distorted cubic TaN(100), bare, reaction Ru(acac)3 → C15H20O6Ru* + H* (by C-H scission, on the surface's metal atoms; Ru(acac)3 = tris(acetylacetonato)ruthenium), 10 Pa gas pressure, 1.54 nm² cell by transition-state theory on rev-vdW-DF2//r2SCAN+rVV10 (remark: this method missed its lab check on sticking probabilities; a structure isn't fully relaxed; assumes that the H is carried off; crowded by its periodic images; its electronic state is in doubt; the adsorbed molecule has a nearly broken bond; the ideal slab's distortion is peculiar to this cell; with estimated vibrations) => log10 of the site-normalised net rate (s⁻¹) at 150 °C, parallel reactions not considered 4.0, log10 of the site-normalised net rate (s⁻¹) at 250 °C, parallel reactions not considered 4.1, log10 of the site-normalised net rate (s⁻¹) at 350 °C, parallel reactions not considered 4.0, log10 of the site-normalised net rate (s⁻¹) at 450 °C, parallel reactions not considered 4.0
amorphous Al2O3 with 7.2 OH/nm², reaction O-H* + GaCl3 → O-GaCl2* + HCl at a full inhibitor layer of aniline (bound by aniline + OH* → C6H6N* + H2O; 4.5 per nm²), less one molecule per cell,, 10 Pa gas pressure, 1.11 nm² cell by transition-state theory on r2SCAN+rVV10 (remark: not checked against measurements; one patch of a glass that a learned potential made; the slab has a lower form; with estimated vibrations) => log10 of the site-normalised net rate (s⁻¹) at 150 °C, parallel reactions not considered 2.4, log10 of the site-normalised net rate (s⁻¹) at 250 °C, parallel reactions not considered 2.5, log10 of the site-normalised net rate (s⁻¹) at 350 °C, parallel reactions not considered 1.9
β-Si3N4(0001) with 6.0 Si-H and 6.0 NH per nm², tricarbonyl(trimethylenemethane)ruthenium adsorbed, 1.50 nm² cell by rev-vdW-DF2//r2SCAN+rVV10 (remark: not checked against measurements) => molecular E_ads, negative for exothermic adsorption -0.46 eV
amorphous SiO2 with 4.1 OH/nm², reaction [C2H3O2]* + RuCpEt(CO)2 → [C2H3O2]Ru(C5H5)Et(CO)* + CO (RuCpEt(CO)2 = dicarbonyl(cyclopentadienyl)(ethyl)ruthenium) at a full inhibitor layer of acetic acid (bound by AcOH + OH* → C2H3O2* + H2O; 3.4 per nm²), less one molecule per cell,, cell footprint 1.45 nm² by HSE06-D3(BJ)//r2SCAN+rVV10 (remark: not checked against measurements; an unconfirmed saddle; one patch of a glass that a learned potential made; the slab has a lower form) => E_TS relative to the separated reactants 1.95 eV, barrier height measured from the adsorbed state 2.69 eV
clean W(110) surface, reaction Mo(MeCp)(CO)2(NO) → Mo(MeCp)(CO)(NO)* + CO* (Mo(MeCp)(CO)2(NO) = dicarbonyl(methylcyclopentadienyl)(nitrosyl)molybdenum) at a full inhibitor layer of butanethiol (bound by BuSH → C4H9S* + ½ H2; 6.1 per nm²), 10 Pa gas pressure, 1.48 nm² cell by transition-state theory on r2SCAN+rVV10 (remark: not checked against measurements; from a constrained structure, not a true saddle; the final products' energy is unknown; the inhibitors move aside, over an unknown barrier; the top may be a constrained point on the way into the layer; with estimated vibrations) => log10 of the site-normalised net rate (s⁻¹) at 150 °C, parallel reactions not considered -60.1, log10 of the site-normalised net rate (s⁻¹) at 250 °C, parallel reactions not considered -49.5, log10 of the site-normalised net rate (s⁻¹) at 350 °C, parallel reactions not considered -42.3
amorphous HfO2 with 6.7 OH/nm², Hf(NO3)4 adsorbed on a full inhibitor layer of aniline (bound by aniline + OH* → C6H6N* + H2O; 4.2 per nm²), less one molecule per cell,, cell footprint 1.19 nm² by transition-state theory on r2SCAN+rVV10 (remark: not checked against measurements; one patch of a glass that a learned potential made; with estimated vibrations) => Arrhenius activation energy of molecular desorption at 250 °C 0.71 eV, log10 of the pre-exponential for desorption of the adsorbed molecule without reaction, in s⁻¹, at 250 °C 17.7, log10 of the rate coefficient for molecular desorption in s⁻¹ at 150 °C 9.2, log10 of the rate coefficient for molecular desorption in s⁻¹ at 250 °C 10.8, log10 of the rate coefficient for molecular desorption in s⁻¹ at 350 °C 11.9
clean Cu(111) surface, reaction HfCl4 → HfCl3* + Cl* at a full inhibitor layer of p-toluidine (bound by toluidine → C7H8N* + ½ H2; 4.0 per nm²), 10 Pa gas pressure, 1.48 nm² cell by transition-state theory on rev-vdW-DF2//r2SCAN+rVV10 (remark: not checked against measurements; from a constrained structure, not a true saddle; the inhibitors move aside, over an unknown barrier; the product can fall back, so it assumes a further step that takes 1 s; the top may be a constrained point on the way into the layer; with estimated vibrations) => log10 of the site-normalised net rate (s⁻¹) at 150 °C, parallel reactions not considered -12.9, log10 of the site-normalised net rate (s⁻¹) at 250 °C, parallel reactions not considered -12.7, log10 of the site-normalised net rate (s⁻¹) at 350 °C, parallel reactions not considered -12.6
bare TiN(100), reaction [C2H5S2]* + MoCl5 → Cl* + [C2H5S2]MoCl4* at a full inhibitor layer of 1,2-ethanedithiol (bound by ethanedithiol → C2H5S2* + ½ H2; 3.4 per nm²), 1.78 nm² cell by rev-vdW-DF2//r2SCAN+rVV10 (remark: not checked against measurements; the reference layer relaxed to a lower form) => E_TS relative to the separated reactants -0.72 eV, energy of the adsorbed products relative to the separated reactants -1.42 eV
clean Ru(0001) surface, bis(cyclopentadienyl)cobalt adsorbed on a full inhibitor layer of aniline (bound by aniline → C6H6N* + ½ H2; 1.9 per nm²), cell footprint 1.57 nm² by transition-state theory on rev-vdW-DF2//r2SCAN+rVV10 (remark: not checked against measurements; with estimated vibrations) => Arrhenius activation energy of molecular desorption at 250 °C 0.85 eV, log10 of the rate coefficient for molecular desorption in s⁻¹ at 150 °C 6.3, log10 of the rate coefficient for molecular desorption in s⁻¹ at 250 °C 8.3, log10 of the rate coefficient for molecular desorption in s⁻¹ at 350 °C 9.6
clean Mo(110) surface, reaction [C6H6N]* + MoF6 → F* + [C6H6N]MoF5* at a full inhibitor layer of aniline (bound by aniline → C6H6N* + ½ H2; 2.6 per nm²), 10 Pa gas pressure, 1.54 nm² cell by transition-state theory on r2SCAN+rVV10 (remark: not checked against measurements; each molecule is taken to wait as the bound ion; the adsorbed precursor is ionized, so this holds only at about one per cell; the product can fall back, so it assumes a further step that takes 1 s; with estimated vibrations) => log10 of the site-normalised net rate (s⁻¹) at 250 °C, parallel reactions not considered -4.3, log10 of the site-normalised net rate (s⁻¹) at 400 °C, parallel reactions not considered -3.6, log10 of the site-normalised net rate (s⁻¹) at 550 °C, parallel reactions not considered -3.1
amorphous WO3 with 4.1 OH/nm² (model of the native oxide on W), reaction O-H* + Ru(EtCp)(NC4H4) → O-Ru(NC4H4)* + EtCpH (Ru(EtCp)(NC4H4) = (ethylcyclopentadienyl)(pyrrolyl)ruthenium), 10 Pa gas pressure, 1.46 nm² cell by transition-state theory on rev-vdW-DF2//r2SCAN+rVV10 (remark: this method missed its lab check on sticking probabilities; a lower path may exist; one patch of a glass that a learned potential made) => log10 of the rate constant from the adsorbed state in s⁻¹ at 250 °C -1.0